Computed values

- K4YBi3S8 (R-3m): r2SCAN+rVV10 net spin moment 0.00 Bohr magnetons per atom
- W2FeK6O12 (C2/m): r2SCANh net spin moment 0.00 Bohr magnetons per atom
- Sc3YO6 (Ia-3): r2SCAN net spin moment 0.00 Bohr magnetons per atom
- Au3AgPt2 (Amm2): r2SCAN net spin moment 0.00 Bohr magnetons per atom
- GaHgLiF6 (P-31c): r2SCAN+rVV10 net spin moment 0.00 Bohr magnetons per atom
- AgNaCO3 (Ibca): r2SCAN net spin moment 0.00 Bohr magnetons per atom
- Be2SrN2 (P4/mbm): r2SCAN net spin moment 0.00 Bohr magnetons per atom
- AlFePt2 (I4/mmm): r2SCAN net spin moment 0.85 Bohr magnetons per atom
- Ba5Sc2NbO9Br2 (P4mm): r2SCAN+rVV10 (remark: the magnetic order is undecided) net spin moment 0.05 Bohr magnetons per atom
- Pr3AsO6 (Cmc2_1): r2SCAN (remark: 4f moments left out) net spin moment 0.00 Bohr magnetons per atom
- Sc6In5S11 (P-3m1): r2SCAN+rVV10 net spin moment 0.00 Bohr magnetons per atom
- V3As2O9 (P4bm): r2SCAN+U (remark: the magnetic order is undecided) net spin moment 0.07 Bohr magnetons per atom
- WFe5Sr9O21 (Cm): r2SCAN+U (remark: the magnetic order is undecided) net spin moment 0.33 Bohr magnetons per atom
- W2As4Te3Se (R3m): optB86b-vdW net spin moment 0.00 Bohr magnetons per atom
- Al15OsCo15B (Cm): r2SCAN net spin moment 0.01 Bohr magnetons per atom
- Sn2HfLa2Pb6Te13 (P-1): r2SCAN+rVV10 net spin moment 0.00 Bohr magnetons per atom